DFT results

compound  space group  case  method  remark  result
pyridine adsorbate on pristine IrO<sub>2</sub>(110)  -  not dissociated, surface concentration 0.83E14 cm-2  rev-vdW-DF2  the thin slab distorts  length of the shortest adsorbate-to-surface N-Ir bond 2.07 angstrom
Ni<sub>3</sub>Si  Pm-3m, no. 221  phosphorus trapped by the silicon vacancy, P uptake from PH<sub>3</sub> with H<sub>2</sub> evolution, at a site bordered by 12 Ni, counting the cost of creating the vacancy by moving one Si to its elemental phase  PBEsol on rescaled r2SCAN geometries  not checked against measurements  solution energy without ZPE correction 0.54 eV; dissolution energy with r2SCAN zero-point correction 0.34 eV
yttrium adatom on cobalt (0001)  -  -  r2SCAN+rVV10  this method missed its lab check on metal adatoms  adatom adsorption energy, E<sub>ads</sub> = E(slab+atom) − E(slab) − E(atom) -5.347 eV
adsorbate-free Mo(110)  -  band of the rock of CH3 bonded to N (mixed with the wag of CH2 bonded to two Mo and N; 2 modes per cell) at the reacting site after the step NMe2* → MeN=CH2* + H* (earlier: NMe2 is adsorbed alone), lateral cell size 1.1 nm²  rev-vdW-DF2  not checked against measurements; the product may have lower forms  integrated IR absorption intensity per cell, polarised along the surface normal 0.7 km/mol
[Ce(C<sub>2</sub>H<sub>6</sub>O<sub>7</sub>P<sub>2</sub>)(OH)(H<sub>2</sub>O)<sub>5</sub>]⁺(aq)  -  dodecahedral, singlet, ligand bound by 2 phosphoryl O, protonated at alcohol O and phosphoryl O ×2; ligand, in any protonation state: 1-hydroxyethane-1,1-diphosphonate  ωB97M-V/SMD//B3LYP-D4 with no outer waters  -  lowest Wiberg bond order from cerium to the ligand's P-bound O 0.71; max Ce–O(phosphoryl, ligand) WBI 0.73; WBI(Ce–OH) 1.27; smallest Wiberg bond order among the Ce–OH2 bonds 0.26; Ce–H₂O Wiberg bond order (highest value) 0.35
m-ZrO<sub>2</sub>  -  Ga substituting for Zr complexed with N substituting for O, charge -1, spin 1/2, on the O site with 3 Zr at a mean 2.09 Å, about C1 symmetry, nucleus: O with 3 Zr at 2.05 to 2.17 Å, 2.8 Å from the atom with the most spin  r2SCAN on HSE06 geometries  this charge is never the stable one; in a test radical the isotropic part was over 25% off the all-electron value  ¹⁷O A<sub>iso</sub> -13.8 MHz; electron–nuclear dipolar coupling constant T for ¹⁷O (A∥ = A<sub>iso</sub> + 2T) -6.23 MHz
a-TiSi<sub>2</sub>O<sub>6</sub>  -  one NO molecule, guest in the most stable position of one cell, its centre 2.93 Å from the nearest atom of the empty glass, nearest guest–host pair N–Ti at 2.46 Å  r2SCAN+rVV10  not checked against measurements; a learned potential made the glass; the search can miss sites where the gas takes an electron or reacts  incorporation energy E<sub>inc</sub> (free-gas reference, negative means bound) -0.56 eV; ΔZPE of dissolution 0.04 eV
hexagonal La2O3  P-3m1  Fe on La's site, charge +2, spin 7/2, about Cs symmetry, nucleus: La with 7 O at 2.33 to 2.71 Å, 5.87 Å from the atom with the most spin, mean of 2 alike  DD-PBE0 on HSE06 geometries  -  Voronoi spin population of the atom 0.012 electrons